{"formula": "Se vacancy with added 2 F near the interface of amorphous Al2O3 on monolayer WSe2", "case": "distance to interface 1 = 1.6 Å, in 1L-WSe2", "xc": "r2SCAN+rVV10", "remark": "one site in one model; a metastable level in HSE06; the passivant doesn't stay bonded at the defect; includes a wider rearrangement of the stack; the same calculation in HSE06 missed its lab check", "ε(-1/-2) − E_VBM (monolayer WSe2) [eV]": 1.26}